First-principles data

TaNbN<sub>2</sub> in P4/mmm by GGA-PBEsol → volume per atom 10.5 Å³ per atom
IrCo<sub>3</sub>Si<sub>8</sub> in Cmmm by GGA-PBE → calculated band gap 0.00 eV
Cu2CoSnS4 in Fmm2, +2% biaxial strain in the (001) plane, other dimensions held by GGA-PBEsol → nearest-neighbor distance averaged over all atoms 2.282 Å, min. Cu–1NN distance 2.287 Å, longest Cu–neighbour distance in the first coordination sphere 2.297 Å
Tl<sub>2</sub>PbSe<sub>3</sub> in C2/m by rSCAN (remark: doubtful: it includes the strain energy of another functional's geometry) → formation energy -0.43 eV/atom
Sn<sub>3</sub>C<sub>2</sub>Ge in P3m1, biaxial ε<sub>∥</sub> = -3.6%, (0001) plane by GGA-PBEsol → calculated band gap 0.00 eV
NbMoCSi in Pmm2 by GGA-PBEsol → electronic DOS in a window of about ±0.4 eV centered on the Fermi energy 0.657 states/eV per atom, energy measured from that of the P3m1 ordering with an unlike-pair fraction of 14% 9.917 meV atom⁻¹
CuInSe2, sheet by PBEsol+D3(BJ) → electron affinity 3.88 eV
HfSn<sub>2</sub>SiO<sub>8</sub> in Pmmm, biaxial ε<sub>∥</sub> = +1%, (001) plane by HSE06@PBE → calculated band gap 3.38 eV
CaMg<sub>2</sub>Bi<sub>2</sub> in P-3m1, +1% biaxial strain parallel to (0001), zero out-of-plane strain by GGA-PBE → calculated smallest direct gap 0.437 eV
Fe<sub>6</sub>Co<sub>5</sub>Ni in Cmmm, biaxial ε<sub>∥</sub> = -0.5%, (001) plane by GGA-PBEsol → magnetic moment per atom 2.13 μB/atom
In<sub>6</sub>PAs<sub>5</sub> in P3m1 by GGA-PBEsol → formation energy -0.19 eV/atom
2H-gallium monophosphide, biaxial ε<sub>∥</sub> = -0.75%, (0001) plane by r²SCAN → strain perpendicular to the (0001) plane 0.260 %
AuAg3In4 in P3m1, +0.8% uniaxial strain along [0001] by CHGNet 0.3.0 (machine-learned potential) → strain-induced change in total energy 0.062 meV atom⁻¹, σ (uniaxial, tension positive) 0.123 GPa
Al<sub>6</sub>Se<sub>5</sub>S, sheet, in-plane strain: +0.5%, biaxial by HSEsol → calculated smallest direct gap 2.735 eV
MgZnSe<sub>2</sub> in R3m, external pressure of 6 GPa by GGA-PBEsol (remark: without LO-TO splitting) → top zone-centre optical mode 338 cm^-1
YNi<sub>4</sub>Al<sub>8</sub> in I4/mmm by GGA-PBEsol → electronic DOS in a window of about ±0.4 eV centered on the Fermi energy 0.365 states/eV per atom